According to r2SCAN meta-GGA, the (001) surface of BaPdAs2 (Cmcm, No. 63) (terminated by BaPdAs2 over BaPdAs2) has a perpendicular relaxation of the outermost barium atoms away from the slab's central plane of 0.08 Å and a perpendicular relaxation of the outermost palladium atoms away from the slab's central plane of -0.20 Å.
According to r2SCAN on a learned potential's paths, Mg diffusion via vacancies in MgB9N (R-3m, No. 166) (ion charge: 2, path: the easiest) has a migration energy of 1.10 eV.
According to r2SCAN meta-GGA, the (011) surface of HfZrAs2Te2 (Imm2, No. 44) (terminated by Te over As and Zr) has a work function of 5.1 eV.
According to r2SCAN meta-GGA, the (001) surface of Sr3Cu2O5 (Immm) (ending in O over Sr) has a perpendicular relaxation of the outermost oxygen atoms away from the slab's central plane of -0.01 Å.
At the r2SCAN with HSE06 band edges level, a vacancy on the Mg sublattice (V(Mg)) in Mg2SeS (R-3m, No. 166) shows a N_unpaired (q = -1) of 1 and a N_unpaired (q = -2) of 0.00.
At the r2SCAN with HSE06 band edges level, a vacancy on the O sublattice (V(O)) in ecandrewsite (ZnTiO3) (remark: further charges may be stable) shows a 300 K emission peak width (FWHM) for capture of a VBM hole by the 0 charge state of 0.65 eV.
According to r2SCAN with HSE06 band edges, a native O interstitial (O(i)) in Sr3ZnPdO6 (R-3c, No. 167) has a no-phonon line energy for hole trapping by the defect in charge state -1 of 2.63 eV, a reorganization energy for hole capture by the q = -1 defect of 1.78 eV, an emission peak energy for radiative hole capture in charge state -1 of 0.84 eV and a 300 K emission peak width (FWHM) for capture of a VBM hole by the -1 charge state of 0.73 eV.
At the r2SCAN+U level, the (001) surface of Ti3O5 (C2/m) (ending in O over Ti) shows an average surface stress (fxx + fyy)/2 (positive in tension) of -0.3 N/m.
At the r2SCAN meta-GGA level, a configurationally random alloy of ZnSe1−xSx (x = 0.891) (F-43m, No. 216) shows a mean nearest-neighbor Zn–Se bond distance of 2.43 Å and a mean nearest-neighbor Zn–S bond distance of 2.34 Å.
At the r2SCAN+U level, the (101) surface of Ba3CrO5 (I4/mcm) (ending in half a plane of O over O and Ba, from the bulk band edges) shows an E_vac − E_CBM of 1.8 eV.
At the r2SCAN with HSE06 band edges level, a vacancy on the O sublattice (V(O)) in Y4TiO4Se4 (C2/m, No. 12) (site 4i at 0.32 0 0.59, in the growth that favours it most) (remark: further charges may be stable; By its imaginary polar vibration the perfect crystal would distort at 0 K, and these numbers are for the undistorted form) shows a defect formation energy E^f for a mid-gap Fermi level of -0.30 eV.
According to CCSD(T) embedded in RPA+, O diffusion via vacancies in ZnO (wurtzite, charge state +2) (remark: not checked against measurements) has an activation energy for one nearest-neighbor hop (3.21 Å) of 1.68 eV.